First-principles data

| crystal | system | method | remark | Bader charge of N (ground state) [e] | Bader charge of N (with the core hole, counting its charge) [e] | adsorbate's gain of Bader electrons with the core hole (which overstates the charge transfer) |
|---|---|---|---|---|---|---|
| Si0.5Ge0.5(100) surface with OH bound to the Si atom and H to the Ge atom of each dimer, on alternating sides of the row | N atom (in C11H24N3Zr; bonded to H, 2 C and Zr) of reacted ZrCp(NMe2)3 (turned into C11H24N3Zr (with H from the slab, on O)), adsorbed at a surface density of 0.82 × 10¹⁴ per cm² | r2SCAN on r2SCAN+rVV10 geometries | one random arrangement of the alloy; other products may be lower | -1.22 | -1.21 | 0.10 |